Computed values

compound, space group, case, theory, theoretical Eg [eV], experimental value
SrBaGe, F4̄3m, -, MS2, 0.3, -
In₄ZnMgO₈, F4̄3m, -, HSE06, 3.2, -
PbZnP₂, I4̄2d, +2% (001) biaxial strain, HISS, 0.8, -
In₂Ag₂STe₃, C2, at a pressure of 1.5 GPa, HSE06, 1.1, -
PtSrBaBr, P2₁/m, lattice fixed to that of BaSrPtI, OFR2, 0.0, -
barium zirconate, I4/mcm, -, DD-RSH-CAM, 5.9, "BaZrO3 (cubic perovskite, Pm-3m): band gap = 5.3 eV"
rhombohedral Bi, R-3m, "+3% uniaxial strain along [1-100], other dimensions held", LDA, 0.0, "unstrained Bi (R-3m): smallest direct gap = 0.01 eV (0 K, L-point gap of a semimetal, indirect band overlap)"
Y4Fe4BC3, I4mm, -, r²SCAN, 0.0, -
titanium nitride bromide, R3̄m, -3% uniaxial strain parallel to [112̄0], DD-RSH-CAM, 1.7, -
LaHBr2, R3m, on the lattice of LaHCl2, M08-SO, 6.7, -
Ga₂Zn₂Y, I4/mmm, at a pressure of 1.5 GPa, r²SCAN, 0.0, -
ZnMg₂O₃, I4/mmm, at a pressure of 16 GPa, HSE03, 4.5, -
Ga₃P₂As, P3m1, -, PBEsol+D3, 1.2, -
CsTlO2, R-3m, -, M05, 3.3, -
D022 hafnium trialuminide, -, -, HSE06, 0.0, -
ZnFe₂Y₃, P4/mmm, -, HISS, 0.0, -
Ni₂ZnCa₂, Immm, +0.8% (100) biaxial strain, HSEsol, 0.0, -
cubic tantalum carbide, -, +3% uniaxial strain parallel to [111], LDA, 0.0, -
BiAlScLiO₆, R3, +1.5% uniaxial strain parallel to [11̄00], DD-r²SCANH, 3.5, -
Co₂MoTi, Cmmm, -, LAK, 0.0, -
Cu₂ScMg, P4/mmm, -, HSE03, 0.0, -
Sn₃Si₅, Cm, -, revM06, 1.7, -
Ag₂Pt₃Ba, P6/mmm, -, vdW-DF2, 0.0, -
InNiGe, F4̄3m, -, HISS, 0.0, -
Sn2TeS2, C2/m, -, rev-vdW-DF2, 0.0, -
RaSrSTe, R3m, -, HSE06, 2.5, -
K2NaLiTe2, P-4m2, -, optB88-vdW, 2.3, -
Ga₅As₂Sb₃, R3̄m, -, HSE06, 0.0, -
Au₂Cs₃I, Immm, lattice fixed to that of Cs₃Au₂Br, WC, 2.8, -
PtCaSi, P4/nmm, -, GAM, 0.0, -
HfZrCS, R3m, -, r²SCAN, 0.0, -
Zn₂SSe, P4̄m2, -, r²SCAN0, 3.6, -